First-principles data

formula  system  theory  remark  nuclear quadrupole coupling constant C_Q of ¹⁷O [MHz]
amorphous InGaZnO4 quenched at 270 K/ps  O atom (bonded to 1 In, 1 Ga and 1 Zn; 2.79 Å from the defect) at interstitial H (charge -1; as H on metal; nearest metals Zn at 1.7 Å, In at 1.8 Å, Ga at 2.5 Å, Zn at 3.3 Å and Zn at 3.3 Å)  LAK on r²SCAN geometries  such values missed their lab check; a learned potential made the glass; usually not the lowest form at this charge  3.54